First-principles data

HSE06 on r2SCAN geometries gives Ge dopant on the Si lattice site at the positive (interstitial) Frank partial in elemental silicon in Fd-3m, cubic (Burgers vector 1/3⟨111⟩, line along ⟨110⟩, fault plane (111), core structure: 5/7 ring, with every atom fourfold, one defect per 15.4 Å of line) (remark: not checked against measurements) a lowest-formation-energy charge state in the dislocation core, E_F at midgap of 0.00 e and a ground-state charge of the defect in bulk material away from the dislocation, E_F at the middle of the band gap of 0.00 e.
DD-PBE0 on r2SCAN geometries gives interstitial Cu in amorphous Nb2O5 (electron chemical potential at midgap) (remark: not checked against measurements; a learned potential made the glass) a charge state with the lowest formation energy of 2 e.